In2GaAlP4(010) slab (Cm, monoclinic), slab thickness = 10.0 Å / DFT-HSE06 / IP 5.80 eV
CaZn2As2(11-20) slab (P-3m1, trigonal), slab thickness = 4.2 Å / DFT-PBE / IP 4.65 eV
BiSbSeTe2 (R3m, rhombohedral), atomically thin sheet, number of layers: 2 / optB86b-vdW (remark: doubtful) / IP 5.00 eV
cadmium selenide (CdSe), thin film exposing the (110) face, ca. 9 Å thick, outermost selenium exchanged for sulfur / HSE06@PBE / IP 6.43 eV
1T-hafnium disulfide, atomically thin sheet, number of layers: 3 / PBE+D3(BJ) / IP 6.30 eV
silver nitrite (AgNO2) (Imm2, orthorhombic), atomically thin sheet, number of layers: 3 / LAK / IP 6.70 eV
PbBrI (R3m, rhombohedral), atomically thin sheet, number of layers: 3 / rev-vdW-DF2 (remark: doubtful) / IP 6.33 eV
InGaSSe (R3m, rhombohedral), atomically thin sheet, number of layers: 2 / PBE+D3(BJ) (remark: doubtful) / IP 5.30 eV
Mg5S4Te(100) slab (I-4m2, tetragonal), slab thickness = 6.2 Å / DFT-HSE06 / IP 5.53 eV
In2SeS (P-3m1), sheet, 4 layers / vdW-DF-cx / IP 5.66 eV
GeBi2S2Te2 (R3m, rhombohedral), atomically thin sheet, number of layers: 2 / rVV10 (remark: doubtful) / IP 5.17 eV
SnPtS2Se2 (C2/m, monoclinic), atomically thin sheet, number of layers: 2 / PBE+D3(BJ) / IP 5.69 eV
zirconia (ZrO2) (Pca21, orthorhombic), (100) surface, slab thickness = 10.6 Å / DFT-PBEsol / IP 7.12 eV
wurtzite CuCl (P63mc), (10-10) surface, 9.9 Å film / LDA+U / IP 6.77 eV
CdHgTe2(11-20) slab (P3m1, trigonal), slab thickness = 4.6 Å / DFT-r2SCAN / IP 5.59 eV
AlN, (11-20) film, about 11 Å thick / HSE06@PBE / IP 6.69 eV
ScAlN2(110) slab (P4/mmm, tetragonal), slab thickness = 8.7 Å / DFT-r2SCAN / IP 3.79 eV
H4NF(10-10) slab (P63mc, hexagonal), slab thickness = 11.3 Å / DFT (LDA) / IP 7.12 eV
BiNbC2 (R3m), sheet, 1 layer / HSE06@PBE (remark: doubtful) / IP 6.07 eV
GaTe, sheet / DFT-PBE / IP 5.27 eV
Zn2SSe(010) slab (Cm, monoclinic), slab thickness = 7.8 Å / DFT-PBEsol / IP 5.86 eV
Hg2ZnSeTe2(100) slab (I-4m2, tetragonal), slab thickness = 6.7 Å / DFT (LDA) / IP 5.34 eV
Sn3GeSe4 (Cm, monoclinic), atomically thin sheet, number of layers: 2 / DFT (LDA) (remark: doubtful) / IP 3.94 eV
alpha-mercurous molybdate, atomically thin sheet, number of layers: 2 / DFT-r2SCAN / IP 7.06 eV
zinc metastannate (ZnSnO3) (C2/m, monoclinic), (100) surface, slab thickness = 12.6 Å / DFT-PBE / IP 6.15 eV
Zr3S4Se2 (C2/m, monoclinic), atomically thin sheet, number of layers: 2 / r²SCAN+rVV10 / IP 6.26 eV
Bi2ScSbSe2Te4 (Pm, monoclinic), atomically thin sheet, number of layers: 2 / DFT-HSE06 (remark: doubtful) / IP 5.51 eV
ZrSSe (P3m1, trigonal), atomically thin sheet, number of layers: 2 / rev-vdW-DF2 (remark: doubtful) / IP 5.88 eV
half-Heusler TiPtGe (F-43m), (110) surface, 12.5 Å film / DFT-PBE / IP 4.24 eV
SrCuSb(11-20) slab (P63/mmc, hexagonal), slab thickness = 8.9 Å / WC / IP 3.50 eV
Si2GeSn (P3m1), (11-20) surface, 8.2 Å film, hydrogen-capped / AM05 / IP 4.54 eV
BeTe (F-43m), (110) surface, 17.8 Å film / r²SCAN+D4 / IP 5.45 eV